At the DFT-LDA level, a neutral missing W atom in a sheet of WSSe (36-atom cell, from the pure elements) (remark: doubtful: it includes the strain energy of another functional's geometry) shows a formation energy of 6.12 eV. At the SevenNet-l3i5 (machine-learned potential) level, a neutral H interstitial in Si-XII (32-atom cell, from the pure elements) shows a formation energy of -1.06 eV. At the DFT (PBEsol) level, a neutral missing N atom in wurtzite InN (36-atom cell, In-rich) shows a formation energy of 1.50 eV. According to LAK, neutral Si on the W site (next to 2 Ge and 8 Si) in W2Si3Ge [Amm2, orthorhombic] (36-atom cell, from the pure elements) (remark: doubtful: it includes the strain energy of another functional's geometry) has a formation energy of 5.43 eV.